monoclinic Fe2Ni3Pd2 (space group C2/m)
functional: DFT (r2SCAN)
remark: metallic, and in good metals electrons carry most of the heat
Pugh's ratio B/G: 3.00
longitudinal sound velocity vL: 5.33 km/s
transverse wave speed cT: 2.56 km/s
Debye-averaged speed of sound: 2.88 km/s
T_Debye: 371 K
minimum lattice thermal conductivity: 1.1 W/mK

orthorhombic BaCe2NpN5 (space group Immm)
functional: DFT (r2SCAN)
magnitude of the spin contribution to the cerium magnetic moment in the presence of SOC: 0.44 Bohr magnetons
magnitude of the spin contribution to the neptunium magnetic moment in the presence of SOC: 1.04 Bohr magnetons

rhombohedral Mg2ScCr3S8 (space group R-3m)
functional: DFT (r2SCAN)
average electron effective mass: 1.30 m_0

tetragonal TaNi4 (space group I4/m)
functional: DFT (r2SCAN)
calculated electronic band gap Eg with SOC included: 0.00 eV

hexagonal NdAuPb (space group P63/mmc)
functional: DFT (r2SCAN)
occupation n_5d per Nd atom: 2.1
Nd 5d-band center vs. EF (occupied states): -2.33 eV
occupation n_5d per Au atom: 9.6
Au 5d-band center vs. EF (occupied states): -4.87 eV
occupation n_6s per Pb atom: 1.5
Pb 6s-band center vs. EF (occupied states): -9.18 eV

tetragonal LaScHfIr2 (space group I-4m2)
functional: DFT (r2SCAN)
Ir–Ir nearest-neighbor distance: 2.66 Å
NN Hf–Ir separation: 2.69 Å
NN Sc–Ir separation: 2.69 Å
NN La–Ir separation: 3.38 Å

tetragonal Mo2Ga (space group I4/mmm)
functional: DFT (r2SCAN)
optical absorption per unit volume of a small spherical particle in water between 400 and 700 nm: 7.2 μm²/μm³
optical absorption per unit volume of a small spherical particle in water between 700 and 1350 nm: 4.3 μm²/μm³

monoclinic C14H11O4Rb (space group C2/c)
functional: r2SCAN+rVV10
electron effective mass along b: 2.5 m_0
electron effective mass along c: 3.1 m_0
effective electron mass along a*: 6.1 m_0

tetragonal BaSrZn (space group P4/mmm)
functional: DFT (r2SCAN)
remark: metallic, and in good metals electrons carry most of the heat
κel at 300 K from the Wiedemann–Franz relation: 18 W/mK
Pugh's ratio B/G: 1.49
longitudinal sound velocity vL: 2.85 km/s
transverse wave speed cT: 1.70 km/s
Debye-averaged speed of sound: 1.88 km/s
T_Debye: 162 K
minimum lattice thermal conductivity: 0.29 W/mK

orthorhombic Ti6Ru5Ir (space group Immm)
functional: DFT (r2SCAN)
elastic constant C11: 386 GPa
elastic constant C12: 129 GPa
elastic constant C13: 188 GPa
elastic constant C22: 445 GPa
elastic constant C23: 128 GPa
elastic constant C33: 386 GPa

Tb3CuGeSe7 (space group P63)
functional: DFT (r2SCAN)
size of the Ge NMR quadrupolar coupling CQ: 6.58 MHz
highest Ge NQR frequency: 1.10 MHz

orthorhombic CaMgPtGa (space group Cmc21)
functional: DFT (r2SCAN)
perceptual lightness L*: 78
a* value: 10
CIELAB b*: 9
C*ab: 13

tetragonal LaIrGa2Al4 (space group P4/mmm)
functional: DFT (r2SCAN)
atomic volume: 18.8 Å3/atom

rhombohedral AgZnAl2 (space group R-3m)
functional: DFT (r2SCAN)
occupation n_4d per Ag atom: 9.8
Ag 4d-band center vs. EF (occupied states): -5.88 eV
occupation n_3d per Zn atom: 9.9
Zn 3d-band center vs. EF (occupied states): -7.91 eV
occupation n_3p per Al atom: 2.5
Al 3p-band center vs. EF (occupied states): -4.20 eV

tetragonal Sr2Mg4Zn3Ga (space group P-4m2)
functional: DFT (r2SCAN)
size of the Ga NMR quadrupolar coupling CQ: 21.0 MHz
highest Ga NQR frequency: 10.5 MHz

orthorhombic SrLaAgTe2Se (space group Cmcm)
functional: r2SCAN+rVV10
ΔHf: -1.59 eV per atom